First-principles data

According to HSE06 ΔSCF on r2SCAN geometries, a complex of a lanthanum-for-aluminum substitution and a magnesium-for-aluminum substitution in sapphire (alumina) (charge -1, atom: Mg with 6 O at 1.91 to 2.14 Å, part of the defect) (remark: such values missed their lab check, which had only other elements; the frozen core may make Mg's shifts 10 to 20% too large) has a Mg 2p XPS chemical shift vs. Mg on the Al site (q = -1) of 0.12 eV.
At the PBEsol ΔSCF on r2SCAN geometries level, a complex of a gallium-for-magnesium substitution and an oxygen vacancy in rock-salt magnesium oxide (charge -1, atom: Mg with 5 O at 2.10 to 2.14 Å, 2.1 Å from the defect) (remark: such values missed their lab check, which had only other elements; the frozen core may make Mg's shifts 10 to 20% too large; less sure, as charge may have moved towards the hole) shows a ΔE_B(Mg 2p) relative to the perfect crystal of -1.07 eV.
At the PBEsol ΔSCF on r2SCAN geometries level, Be on In's site next to Mg on In's site in zinc-blende InP (F-43m) (charge 0, atom: Mg with 3 P at 2.45 to 2.48 Å, part of the defect) (remark: such values missed their lab check, which had only other elements; one k-point can split like atoms by about 0.3 eV; the frozen core may make Mg's shifts 10 to 20% too large) shows a Mg 2p XPS chemical shift vs. Mg on the In site (q = -1) of 0.92 eV.
At the HSE06 ΔSCF on r2SCAN geometries level, Mg on Hf's site next to Y on Zr's site in HfZrO4 (Pc) (polar orthorhombic phase, Hf and Zr in alternate (001) planes, charge -1, atom: Mg with 6 O at 1.99 to 2.22 Å, part of the defect) (remark: such values missed their lab check, which had only other elements; the frozen core may make Mg's shifts 10 to 20% too large) shows a Mg 2p XPS chemical shift vs. Mg on the Hf site (q = -2) of 0.18 eV.